Computed values

Calculations on KCaClBr2 [Cmcm] with r2SCAN+D3(BJ)-ATM (remark: doubtful: it includes the strain energy of another functional's geometry) yield a ΔH_f of -2.47 eV atom⁻¹.
Calculations on a (010) slab of Cu3GeO4 (~11 Å thick, indexed on the ordered crystal's axes, outermost O replaced by Se) with HSE12s yield a total magnetic moment per atom of 0.08 Bohr magnetons per atom.